Calculated properties

formula, symmetry, functional, result
silver metavanadate (AgVO3), "R3c, no. 161", DFT-r2SCAN, ε(0) 17
Be2SiS4, "I-4, no. 82", DFT-r2SCAN, conduction-band effective mass 0.40 m0
PaRu, Cmcm, DFT-r2SCAN, ΔEf -0.6 eV atom⁻¹
In10Pb3Te3, P4/mmm, r2SCAN+rVV10, spin polarization of the current (negative for minority spin) 0.0 %; rms Fermi velocity 9.34 10⁵ m/s; ħω_p (minimum over directions) 2.14 eV; electron mean free path–resistivity product λρ_0 19.0 10⁻¹⁶ Ω m²; ρλ along the best axis 13.9 10⁻¹⁶ Ω m²; ρ × λ (worst-case axis) 69.1 10⁻¹⁶ Ω m²